Within DFT-PBE, MnCd (space group Pm-3m) is found to have a cell volume per atom of 17.7 A^3/atom. Within HSE06@PBE, MgCdZnSe3 (space group P3m1) is found to have a theoretical minimum vertical band gap of 1.961 eV. Within revTPSS, PdFe2 (space group C2/m) (remark: not the ground state; doubtful: it includes the strain energy of another functional's geometry) is found to have a formation enthalpy of 0.12 eV atom⁻¹. In experiments on SiC (phase not stated), the density is 3.2 g/cm³ (fiber). Within DFT-PBE, SiC (space group P3m1, #156) is found to have a mass density of 3.081 g/cm³, a nearest-neighbor distance averaged over all atoms of 1.833 angstrom, a lattice constant a of 3.092 angstrom, a c-axis length of 10.44 angstrom and an average of the 4 shortest interatomic distances from the C site of 1.868 angstrom.